Simulation summary

compound	symmetry	method	remark	result
LiMgCdGaO4	P2/m	hybrid DFT (HSE06)	-	computed smallest direct band-gap energy E$_{g}$,dir 4.06 eV
monoclinic SrPb$_{2}$NdAlTi$_{3}$O$_{12}$	C2/c	hybrid DFT (HSE06)	4f levels left out	computed smallest direct band-gap energy E$_{g}$,dir 2.78 eV; computed band gap with SOC 2.76 eV